amorphous HfO₂ with 6.7 OH per 100 Å² of surface, reaction Zr(NMe2)4 → ZrC8H24N4(H)* (in which the surface's O-H bond parts, with what it took from the surface in brackets; Zr(NMe2)4 = tetrakis(dimethylamido)zirconium), supercell area of 1.19 nm² | HSE06-D3(BJ)//r2SCAN+rVV10 (remark: r2SCAN+rVV10 missed its lab check on barriers; from a constrained structure, not a true saddle; one patch of a glass that a learned potential made) | ETS relative to the separated reactants: -2.45 eV
amorphous Si3N4 with 4.3 NH2 and 4.3 NH per nm², carrying the product of N-H* + Ru(EtCp)(dmpd) → N-Ru(EtCp)* + Hdmpd, reaction Ru(EtCp)* + H2 → RuH* + EtCpH, supercell area of 1.16 nm² | ωB97M-V//r2SCAN+rVV10 (remark: not checked against measurements; a lower path may exist; its edge-sharing tetrahedra may be unusually reactive; one patch of a glass that a learned potential made; the precursor's own reaction is doubtful; the reference surface relaxed to a lower form; the slab has a lower form; the surface rearranged as it relaxed) | ETS relative to the separated reactants: 0.78 eV
methylated a-SiO₂ representing SiOCH, with surface densities of 2.8 nm⁻² for Si-CH₃ and 1.4 nm⁻² for OH, reaction O-H* + Ru(tmm)(CO)3 → O-Ru(CO)3(tmm·H)* (Ru(tmm)(CO)3 = tricarbonyl(trimethylenemethane)ruthenium) at a full inhibitor layer of benzoic acid (bound by PhCOOH + OH* → C7H5O2* + H2O; 0.7 per nm²), supercell area of 1.45 nm² | optB88-vdW//r2SCAN+rVV10 (remark: not checked against measurements; one patch of a glass that a learned potential made; the slab may have a lower form) | ETS relative to the separated reactants: 1.01 eV | energy barrier with respect to the adsorbed state: 1.81 eV | TS energy on the inhibited surface relative to that on the uninhibited surface, each at its best site: 0.78 eV | reaction energy with the products still adsorbed, referenced to the separated reactants: 0.11 eV
clean (0001) surface of ruthenium, reaction [C2H5O]* + Ru(PhEt)(Et-chd) → [C2H5O]Ru(PhEt)* + Et-chd (Ru(PhEt)(Et-chd) = (1-ethyl-1,4-cyclohexadiene)(ethylbenzene)ruthenium) at a full inhibitor layer of ethanol (bound by EtOH → C2H5O* + ½ H2; 5.7 per nm²), supercell area of 1.57 nm² | r2SCAN+rVV10 (remark: not checked against measurements; from a constrained structure, not a true saddle; the products lie above the transition state) | ETS relative to the separated reactants: 1.56 eV
clean (110) surface of tungsten, reaction HfCl4 → HfCl3* + Cl* at a full inhibitor layer of tris(dimethylamino)(methyl)silane (bound by SiMe(NMe2)3 → SiC5H15N2* + C2H6N*; 1.3 per nm²), supercell area of 1.48 nm² | rev-vdW-DF2//r2SCAN+rVV10 (remark: not checked against measurements; a higher saddle may lie on the way; from a constrained structure, not a true saddle; the inhibitors move aside, over an unknown barrier; the top may be a constrained point on the way into the layer) | ETS relative to the separated reactants: 0.34 eV | energy barrier with respect to the adsorbed state: 0.74 eV | TS energy on the inhibited surface relative to that on the uninhibited surface, each at its best site: 2.96 eV
amorphous Al₂O₃ with 7.2 OH per 100 Å² of surface, reaction [CHO2]* + MoO2Cl2 → Cl* + [CHO2]MoO2Cl* at a full inhibitor layer of HCOOH (bound by HCOOH + OH* → CHO2* + H2O; 4.5 per nm²), supercell area of 1.11 nm² | rev-vdW-DF2//r2SCAN+rVV10 (remark: not checked against measurements; an unconfirmed saddle; one patch of a glass that a learned potential made; the slab has a lower form) | ETS relative to the separated reactants: 0.50 eV | energy barrier with respect to the adsorbed state: 1.33 eV